Task: estimate the r2SCAN result for the ilmenite-type magnesium metagermanate (0001) surface (t_film = 9.2 Å) (remark: doubtful: it includes the strain energy of another functional's geometry).
Answer: E_surf 1.15 J m⁻²

Q: What does PET-MAD-S 1.6 (machine-learned potential) give for the CrB-type calcium monosilicide (001) surface (Cmcm, No. 63) (t_film = 13.5 Å)?
A: The E_surf is 0.91 J m⁻².